Simulation summary

1. silver copper indium selenide AgCuIn2Se4 (No. 121), (1 0 0)-oriented surface, 5.9 Å film: DFT-r2SCAN ionization potential (IP) 5.58 eV
2. rubidium sodium manganese oxide Rb2NaMnO4 (No. 11), nitrogen dopant on an oxygen site (site 1 of 3), 1 in 16: DFT-PBEsol (remark: doubtful) calculated largest energy gap near the Fermi level 1.361 eV
3. indium gallium aluminum nitride InGaAlN3 (No. 9), cadmium dopant on an indium site, 1 in 6: DFT (LDA) (remark: doubtful: the moment doesn't fit the electron count, so bands are partly filled on this k-mesh) total spin magnetic moment of the cell 0.783 μ_B, maximum atom-resolved spin moment 0.158 μ_B
4. iron gallium silicide Fe2GaSi (No. 123), neutral missing iron atom, 32-atom cell: DFT-r2SCAN (remark: doubtful) DOS near E_F (about ±0.4 eV) 0.389 states/eV per atom, spin polarization P close to the Fermi level -20.10 %, total spin magnetic moment of the cell 4.089 μ_B, maximum atom-resolved spin moment 1.903 μ_B
5. AuCu3Al2 intermetallic (No. 141), (0 0 1)-oriented surface, 23.0 Å film: DFT-r2SCAN (remark: doubtful) DOS near E_F (about ±0.2 eV) 0.245 states/eV per atom
6. OSe2VY (No. 12), neutral missing yttrium atom, 30-atom cell, from the pure elements: DFT-r2SCAN formation enthalpy 6.60 eV
7. indium gallium aluminum arsenide InGaAl4As6 (No. 8), neutral missing arsenic atom (site 2 of 6), 36-atom cell: DFT-HSE06 (remark: doubtful) total spin magnetic moment of the cell 0.250 μ_B, maximum atom-resolved spin moment 0.035 μ_B
8. platinum palladium silicide PtPdSi (No. 129), gallium dopant on a silicon site, 1 in 8: DFT-PBEsol DOS near E_F (about ±0.4 eV) 0.149 states/eV per atom
9. Ag6GaAl intermetallic (No. 123), magnesium dopant on a silver site (next to 8 Ag and 4 Ga), 1 in 24: r²SCAN+D3(BJ) (remark: doubtful) energy of substitution -0.46 eV
10. magnesium zirconium antimonide MgZrSb2 (No. 164): MS-B86bl calculated energy band gap 0.00 eV
11. cubic BaSi2, neutral silicon self-interstitial, 24-atom cell: DFT-HSE06 calculated largest energy gap near the Fermi level 0.348 eV, calculated HOMO-LUMO gap 0.348 eV [observed: undoped BaSi2 (Pnma): band gap = 1.3 eV]
12. calcium palladium gallium germanide CaPd2GaGe (No. 129), neutral gallium self-interstitial, 30-atom cell: r²SCAN+SOC DOS near E_F (about ±0.4 eV) 0.453 states/eV per atom
13. CsYIn2Cl6 (R3), Tl substituting for In (site 2 of 2), 1 in 6: GW (G0W0 from PBEsol) calculated largest energy gap near the Fermi level 5.095 eV, calculated HOMO-LUMO gap 5.095 eV
14. Sr4Ca3Zn2 intermetallic (No. 12): SevenNet-l3i5 (machine-learned potential) (remark: doubtful: it relaxed to a cell whose proportions differ from the given one's by over 8%) volume per atom 42.8 Å³ per atom
15. barium indium germanide BaIn4Ge2 (No. 136): DFT-PBEsol volume per atom 26.2 Å³ per atom
16. Y4Al5Zn intermetallic (No. 38): DFT-HSE06 calculated energy band gap 0.00 eV